Calculated properties

SnTiSi2O8 (space group I-4m2, no. 119) | rigid-ion Morse (force field) | volume 10.5 Å³ per atom
CdZn3S4 (space group P3m1, no. 156) | DFT-PBE | bulk modulus 59 GPa